PET-OMat-S (machine-learned potential) run on monoclinic PtNiSi2 in Cc, no. 9 finished: energy relative to the Pmc21 ordering = 4.223 meV atom⁻¹